Computed values

SnReS4 in Cm
functional: rVV10
lowest optical phonon frequency at Γ (imaginary shown as negative): 64.38 cm-1

HfP₂V₃ in I4mm, (110) biaxial strain, ε = -0.75%
functional: HSE
remark: without LO-TO splitting
top zone-centre optical mode: 455 cm-1

hexagonal BN, +1.5% shear deformation between [112̄0] and [11̄00]
functional: r2SCAN+rVV10
mean nearest-neighbour (NN) spacing: 1.438 Å
minimum first-shell coordination distance d_min of N: 1.438 Å
longest N–neighbour distance in the first coordination sphere: 1.449 Å

ordered GaAs₀.₅Sb₀.₅ in P3m1, +1.2% uniaxial deformation along [112̄0]
functional: MACE-MPA-0 (machine-learned potential)
lowest optical phonon frequency at Γ (imaginary shown as negative): 38.39 cm-1

LaRbS₂ in R3m
functional: GGA-PBEsol
lowest optical phonon frequency at Γ (imaginary shown as negative): 61.31 cm-1
mean phonon thermal conductivity κph at a temperature of 300 K: 2.715 W/mK
lattice thermal conductivity κ⊥ (normal to c) at 300 K: 3.382 W/mK
lattice thermal conductivity κL along c at 300 K: 1.382 W/mK
orientation-averaged phonon thermal conductivity at 300 K for isotopically pure material: 2.729 W/mK

Pb2SnSe2Te in P-3m1, +1.5% biaxial strain in the (10-10) plane
functional: SevenNet-0 (machine-learned potential)
lowest optical phonon frequency at Γ (imaginary shown as negative): -42.71 cm-1

CrPd₂Pt₈W in Fmmm
functional: r²SCAN
cell volume per atom: 15.0 Å3/atom

Al₅NiY₃ in P6̄2m
functional: r2SCAN-L
D(E) averaged from about 0.2 eV below to about 0.2 eV above EF: 0.324 states/eV per atom